PBEsol ΔSCF on r²SCAN+rVV10 geometries run on β-Si3N4(0001) with 6.0 NH2 and 6.0 NH per nm², N atom (in H7HfIN3Si; bonded to H, Si and Hf) of the adsorbed product of the step Hf-N-H* + SiH2I2 → Hf-N-SiH2I* + HI (earlier: HfCl4 binds at N-H and loses Cl as HCl, then NH3 replaces the grafted group's Cl with NH2, releasing HCl (three times)), coverage 0.67 per nm² (remark: not checked against measurements; the product may have lower forms) finished: N 1s chemical shift referenced to the nitrogen atom bonded to 3 H in the free NH3 molecule = -4.53 eV
PBEsol ΔSCF on r²SCAN+rVV10 geometries run on α-cristobalite SiO2(101) surface with 4.9 single silanol groups per nm², N atom (in C6H20HfN3O3Sn; bonded to 2 C and Hf; one of 2 alike) of the adsorbed product of the step Sn-O-H* + Hf(NMe2)4 → Sn-O-Hf(NMe2)3* + HNMe2 (earlier: SnCl4 binds at O-H and loses Cl as HCl, then H2O replaces the grafted group's Cl with OH, releasing HCl (three times)), 0.61 nm⁻² coverage (remark: not checked against measurements; the product may have lower forms) finished: N 1s XPS chemical shift vs. N bonded to 2 C and one Hf in gaseous tetrakis(dimethylamido)hafnium = 0.30 eV
r²SCAN ΔSCF on r²SCAN+rVV10 geometries run on aminated (001) surface of monoclinic HfO2 with 3.8 bridging NH2 and 3.8 bridging OH groups per nm², N atom (bonded to 2 H and C, and to Hf of the surface; donating an H bond to O) of intact adsorbed aniline, 0.95 nm⁻² coverage (remark: not checked against measurements; the surface is metastable, as it has a lower form) finished: N 1s XPS chemical shift vs. N bonded to 2 H and C in gas-phase aniline (C6H5NH2) = -0.84 eV, initial-state part of the N 1s shift (relative to N bonded to 2 H and C in gaseous aniline) = 0.66 eV, final-state (screening) part of the N 1s shift (relative to N bonded to 2 H and C in gaseous aniline) = -1.50 eV
HSE06 ΔSCF on r²SCAN geometries run on α-gallium nitride, vacancy-In pair (VN–InGa), charge +1, atom: N with 3 Ga at 1.92 to 1.94 Å and 1 In at 2.16 Å, 2.2 Å from the defect (remark: such values missed their lab check) finished: N 1s core-level shift relative to the perfect crystal = 0.08 eV
RPBE ΔSCF on r²SCAN+rVV10 geometries run on clean Ru(0001), N atom (bonded to 2 C and Hf, and to Ru of the surface; one of 3 alike) of intact adsorbed Hf(NMe2)4, 0.99 nm⁻² coverage (remark: not checked against measurements) finished: N 1s core-electron binding energy shift (ΔCEBE) from N attached to 2 C and one Hf in an isolated Hf(NMe2)4 molecule after adding the work function of the surface without adsorbate = 0.66 eV
HSE06 ΔSCF on r²SCAN geometries run on w-aluminum nitride, vacancy-B pair (VN–BAl), charge -1, atom: N with 1 B at 1.55 Å and 3 Al at 1.90 to 1.94 Å, 1.5 Å from the defect (remark: such values missed their lab check) finished: N 1s core-level shift relative to the perfect crystal = 0.02 eV
r²SCAN ΔSCF run on diamond cubic silicon, N-Bi pair (N_i–Bi_Si), charge 0, atom: N with 3 Si at 1.72 to 1.77 Å, part of the defect (remark: such values missed their lab check; one k-point can split like atoms by about 0.3 eV) finished: N 1s core-level shift with respect to N_Si in the -1 charge state = -0.44 eV, N 1s BE shift due to initial-state effects, relative to the N-on-Si defect at q = -1 = -0.68 eV, final-state contribution to the N 1s core-level shift relative to N on the Si site in charge state -1 = 0.24 eV